Computed values

| Compound | System | Method | Remark | Initial-state chemical shift of the In 1s binding energy from its mean in the defect-free film [eV] | Initial-state indium 1s core-electron binding energy minus that of the same atom without the defect [eV] |
|---|---|---|---|---|---|
| a-InGaZnO4 model prepared by cooling at 270 K/ps | In atom (bonded to 5 O; 3.90 Å from the defect) at an O vacancy holding one H (charge +1; as H on metal; the missing O was bonded to 1 In and 2 Ga; nearest metals Ga at 1.8 Å, Ga at 2.0 Å, In at 2.5 Å, In at 3.2 Å and Zn at 3.2 Å) | r2SCAN | not checked against measurements; a learned potential made the glass; includes a lasting rearrangement of the glass; without the cell's charged background, about 0.2 eV higher per unit of positive charge; with the core hole its sign may differ | 0.38 | 0.48 |